First-principles data

At the DFT-HSE06 level, La on Hf's site next to W on Hf's site in monoclinic HfO2 (space group P21/c) (remark: the host may rearrange around La_Hf(+2)) shows a binding energy (Fermi level at the host's own trapped hole's level, isolated defects minus complex) of 0.05 eV.